Calculated properties

r2SCAN+rVV10 run on pristine Al(111), surface Al atom (bonded to 8 Al, and to N of the adsorbate; 0.1 Å above the adsorbate-free surface's top heavy atom; one of 2 alike) beside intact adsorbed NO, θ = 0.91 nm⁻² (remark: at best metastable, as a reacted form is lower) finished: lower end of the Al–Al bond-length range = 2.73 Å, max. Al-Al bond distance = 3.00 Å, surface–adsorbate Al–N bond length = 1.86 Å